Within PBEsol, diffusion of the pair of substitutional Ta and a vacancy on Si sites along the Σ11 (113)[1-10] symmetric tilt grain boundary in fluorite NiSi2 (remark: not checked against measurements) is found to have a migration barrier (along [1-10]) of 2.29 eV, a migration barrier (along [33-2]) of 3.35 eV, a migration barrier in the easiest direction minus the bulk's of 0.85 eV and a migration barrier in the easiest direction minus the bulk's, plus the segregation energy of -0.83 eV. diffusion of the pair of substitutional Cl and a vacancy on Rh sites in bulk CsCl-type RhAl was studied in r²SCAN (remark: not checked against measurements), where its migration barrier equals 3.82 eV. diffusion of the interstitial H along the coincidence interface of NiAl(110) with two sheets of graphene (9 surface cells on 20 of graphene, rotated 30°, with graphene strained by 0.8% and -1.2%) was studied in rev-vdW-DF2 (remark: the same calculation in r2SCAN missed its lab check; an idealized interface), where its migration barrier (along [001]) equals 0.24 eV, its migration barrier (along [1-10]) equals 0.77 eV, its migration barrier in the easiest direction minus the bulk's equals -0.27 eV and its migration barrier in the easiest direction minus the bulk's, plus the segregation energy equals -1.35 eV. Within PBEsol on r2SCAN geometries, vacancy-mediated Ru diffusion in IrAl (Pm-3m, cubic) (Ru substituting for Al together with an Al vacancy as the initial state, whose lowest-energy solute-vacancy complex places Ru on an Ir site) (remark: not checked against measurements; an upper bound; activation energies built on it missed their lab check) is found to have a migration barrier (in all three dimensions) of 2.11 eV and a top of the highest hop in which the guest moves (above the lowest guest-vacancy pair) of 1.73 eV. Vacancy-mediated Os diffusion in NbN (P-6m2, hexagonal) (substitutional on the Nb site, paired with V_Nb) was studied in PBEsol on r2SCAN geometries (remark: not checked against measurements; activation energies built on it missed their lab check), where its migration barrier (within the (001) plane) equals 3.66 eV, its upper bound on the migration barrier (in all three dimensions) equals 4.16 eV and its top of the highest hop in which the guest moves (above the lowest guest-vacancy pair) equals 3.47 eV. Vacancy-mediated Zr diffusion in Pd2Si (P-62m, hexagonal) (substitutional on the Pd site, paired with V_Pd) was studied in optB86b-vdW on r2SCAN geometries (remark: not checked against measurements; activation energies built on it missed their lab check), where its migration barrier (within the (001) plane) equals 1.51 eV, its upper bound on the migration barrier (in all three dimensions) equals 2.01 eV and its top of the highest hop in which the guest moves (above the lowest guest-vacancy pair) equals 1.51 eV. Within optB86b-vdW on r2SCAN geometries, vacancy-mediated Y diffusion in Al3Sc (Pm-3m, cubic) (Y substituting for Al together with an Al vacancy as the initial state, whose lowest-energy solute-vacancy complex places Y on an Sc site) (remark: not checked against measurements; activation energies built on it missed their lab check) is found to have a migration barrier (in all three dimensions) of 1.54 eV and a top of the highest hop in which the guest moves (above the lowest guest-vacancy pair) of 1.54 eV. Vacancy-mediated K diffusion in NbC (Fm-3m, cubic) (substitutional on the Nb site, paired with V_Nb) was studied in r²SCAN (remark: not checked against measurements; an upper bound; activation energies built on it missed their lab check), where its migration barrier (in all three dimensions) equals 4.27 eV and its top of the highest hop in which the guest moves (above the lowest guest-vacancy pair) equals 2.93 eV. Within PBEsol, B_i migration in zinc blende GaP (path: the lowest for long-range travel, charge -1) (remark: not checked against measurements) is found to have a migration barrier of 1.03 eV. Vacancy-mediated Pt diffusion in NbB2 (P6/mmm, hexagonal) (substitutional on the Nb site, paired with V_Nb) was studied in r²SCAN (remark: not checked against measurements; the ideal crystal is unstable in this method; activation energies built on it missed their lab check), where its migration barrier (within the (001) plane) equals 5.00 eV, its upper bound on the migration barrier (in all three dimensions) equals 7.65 eV and its top of the highest hop in which the guest moves (above the lowest guest-vacancy pair) equals 0.48 eV. Pt_i migration in MoC (P-6m2, hexagonal) was studied in optB86b-vdW on r2SCAN geometries (remark: not checked against measurements), where its migration barrier (within the (001) plane) equals 1.71 eV, its migration barrier (in all three dimensions) equals 3.25 eV, its solution energy at the highest saddle (against bulk Pt) equals 11.41 eV, its energy of the true interstitial above the lowest form, where it takes a host atom's site equals 1.28 eV and its migration barrier as a true interstitial, never resting on a host atom's site equals 2.30 eV. Within RPBE on r2SCAN geometries, vacancy-mediated K diffusion in RuSi (Pm-3m, cubic) (substitutional on the Ru site, paired with V_Ru) (remark: not checked against measurements; an upper bound; activation energies built on it missed their lab check) is found to have a migration barrier (in all three dimensions) of 3.01 eV and a top of the highest hop in which the guest moves (above the lowest guest-vacancy pair) of 0.16 eV. Cr_i migration in Ta2C (P-3m1, trigonal) was studied in optB86b-vdW on r2SCAN geometries (remark: not checked against measurements), where its migration barrier (within the (001) plane) equals 2.89 eV, its upper bound on the migration barrier (in all three dimensions) equals 4.06 eV and its solution energy at the highest saddle (against bulk Cr) equals 7.72 eV. Within r²SCAN, diffusion of the O interstitial or interstitialcy along the (0001) twin boundary in WC-type TaN (remark: not checked against measurements) is found to have a migration barrier (along [11-20]) of 4.50 eV, a migration barrier (along [-1100]) of 4.50 eV, a migration barrier in the easiest direction minus the bulk's of 0.24 eV and a migration barrier in the easiest direction minus the bulk's, plus the segregation energy of 0.36 eV. Within RPBE, diffusion of the pair of substitutional B and a vacancy on Si sites along the (011) twin boundary in MnP-type NiSi (remark: not checked against measurements) is found to have a migration barrier (along [100]) of 1.04 eV, a migration barrier (along [01-1]) of 0.91 eV, a migration barrier in the easiest direction minus the bulk's of 0.14 eV and a migration barrier in the easiest direction minus the bulk's, plus the segregation energy of -0.27 eV. La migration by the vacancy mechanism in TaB2 (P6/mmm) (on Ta's site, paired with a vacancy of Ta) was studied in PBEsol on r2SCAN geometries (remark: not checked against measurements; activation energies built on it missed their lab check), where its migration barrier (within the (001) plane) equals 6.20 eV, its upper bound on the migration barrier (in all three dimensions) equals 9.29 eV and its top of the highest hop in which the guest moves (above the lowest guest-vacancy pair) equals 4.23 eV. Nb_i migration in MoP (P-6m2, hexagonal) was studied in r²SCAN (remark: not checked against measurements), where its migration barrier (within the (001) plane) equals 1.45 eV, its migration barrier (in all three dimensions) equals 1.77 eV, its solution energy at the highest saddle (against bulk Nb) equals 8.08 eV, its energy of the true interstitial above the lowest form, where it takes a host atom's site equals 0.60 eV and its migration barrier as a true interstitial, never resting on a host atom's site equals 0.84 eV. Within PBEsol, diffusion of the interstitial N along the (011) twin boundary in C54 TiSi2 (a < b < c) (remark: not checked against measurements) is found to have a migration barrier (along [100]) of 0.89 eV, a migration barrier (along [01-1]) of 0.81 eV, a migration barrier in the easiest direction minus the bulk's of 0.00 eV and a migration barrier in the easiest direction minus the bulk's, plus the segregation energy of -0.31 eV. Within PBEsol on r2SCAN geometries, vacancy-mediated Nb diffusion in Ni2Al3 (P-3m1, trigonal) (substitutional on the Ni site, paired with V_Ni) (remark: not checked against measurements; an upper bound; activation energies built on it missed their lab check) is found to have a migration barrier (within the (001) plane) of 2.30 eV, a upper bound on the migration barrier (in all three dimensions) of 2.77 eV and a top of the highest hop in which the guest moves (above the lowest guest-vacancy pair) of 2.06 eV. Within r²SCAN, Cu migration by the interstitial mechanism in α-quartz GeO2 (P3121) (path: the lowest for long-range travel along one line, charge +2) (remark: not checked against measurements) is found to have a migration barrier of 0.19 eV. diffusion of the pair of substitutional Sn and a vacancy on Ni sites along the Σ3 (111)[1-10] symmetric tilt grain boundary in CsCl-type NiAl was studied in r²SCAN (remark: not checked against measurements; a path might leave an antisite behind; a lower path may exist), where its migration barrier (along [1-10]) equals 2.82 eV and its migration barrier (along [11-2]) equals 2.82 eV. Vacancy-mediated Rh diffusion in TiSi (Pnma, orthorhombic) (replacing titanium, paired with a titanium vacancy, with b < c < a) was studied in r²SCAN (remark: not checked against measurements; activation energies built on it missed their lab check), where its migration barrier (along [010]) equals 3.30 eV, its upper bound on the migration barrier (in all three dimensions) equals 3.73 eV and its top of the highest hop in which the guest moves (above the lowest guest-vacancy pair) equals 1.97 eV. Vacancy-mediated Hf diffusion in CoSi2 (Fm-3m, cubic) (Hf substituting for Co together with an Co vacancy as the initial state, whose lowest-energy solute-vacancy complex places Hf on an Si site) was studied in optB86b-vdW on r2SCAN geometries (remark: not checked against measurements; a structure wasn't relaxed in its final electronic state; an upper bound; activation energies built on it missed their lab check), where its migration barrier (in all three dimensions) equals 2.77 eV and its top of the highest hop in which the guest moves (above the lowest guest-vacancy pair) equals 1.93 eV. Vacancy-mediated Co diffusion in Ru2Al3 (I4/mmm, tetragonal) (substitutional on the Al site, paired with V_Al) was studied in r²SCAN (remark: not checked against measurements; an upper bound; activation energies built on it missed their lab check), where its migration barrier (within the (001) plane) equals 1.04 eV, its upper bound on the migration barrier (in all three dimensions) equals 3.06 eV and its top of the highest hop in which the guest moves (above the lowest guest-vacancy pair) equals 0.64 eV. Within r²SCAN, Re_i migration in WN (Pm-3m, cubic) (remark: not checked against measurements) is found to have a migration barrier (in all three dimensions) of 5.11 eV, a solution energy at the highest saddle (against bulk Re) of 6.68 eV, an energy of the true interstitial above the lowest form, where it takes a host atom's site of 0.12 eV and a migration barrier as a true interstitial, never resting on a host atom's site of 9.28 eV. Within optB86b-vdW on r2SCAN geometries, vacancy-mediated La diffusion in Nb4N3 (I4/mmm, tetragonal) (substitutional on the Nb site, paired with V_Nb) (remark: not checked against measurements; activation energies built on it missed their lab check) is found to have a migration barrier (within the (001) plane) of 3.26 eV, a upper bound on the migration barrier (in all three dimensions) of 4.54 eV and a top of the highest hop in which the guest moves (above the lowest guest-vacancy pair) of 3.08 eV. Within RPBE, diffusion of the pair of substitutional Zn and a vacancy on Si sites along the coincidence interface of tetragonal MoSi2(110) with Ti-terminated TiN(111) (matched at 4:9 surface cells, rotated by 0.1°, TiN strained by 0.9% and 0.6%) (remark: the same calculation in r2SCAN missed its lab check; an idealized interface) is found to have a migration barrier (along [-111]) of 1.87 eV, a migration barrier (in the plane, perpendicular to [-111]) of 1.87 eV and a migration barrier in the easiest direction minus the bulk's of 1.29 eV. Sn migration by the interstitial mechanism in theta-Al2O3 (C2/m) (path: the lowest for long-range travel along one line, charge 0) was studied in r²SCAN (remark: not checked against measurements), where its migration barrier equals 0.51 eV. Within optB86b-vdW on r2SCAN geometries, Ir_i migration in V2N (P-31m, trigonal) (remark: not checked against measurements) is found to have a migration barrier (within the (001) plane) of 2.53 eV, a upper bound on the migration barrier (in all three dimensions) of 3.39 eV and a solution energy at the highest saddle (against bulk Ir) of 7.03 eV. Vacancy-mediated Cr diffusion in ScAl (Pm-3m, cubic) (substitutional on the Sc site, paired with V_Sc) was studied in PBEsol on r2SCAN geometries (remark: not checked against measurements; the whole cell distorts, so it may depend on the cell's size; an upper bound; activation energies built on it missed their lab check), where its migration barrier (in all three dimensions) equals 1.64 eV and its top of the highest hop in which the guest moves (above the lowest guest-vacancy pair) equals 1.56 eV. Within PBEsol on r2SCAN geometries, In_i migration in ZrSi2 (Cmcm, orthorhombic) (lattice parameters ordered b > a > c) (remark: not checked against measurements) is found to have a migration barrier (within the (010) plane) of 1.82 eV, a migration barrier (in all three dimensions) of 2.19 eV and a solution energy at the highest saddle (against bulk In) of 5.61 eV. In migration by the interstitial mechanism in Ti2AlN (P63/mmc) was studied in PBEsol on r2SCAN geometries (remark: not checked against measurements), where its migration barrier (within the (001) plane) equals 0.87 eV, its upper bound on the migration barrier (in all three dimensions) equals 12.11 eV and its solution energy at the highest saddle (against bulk In) equals 3.45 eV.